Computed values

LDA+SOC run on La2SbSe (P4/mmm, #123) finished: E_f = -1.63 eV/atom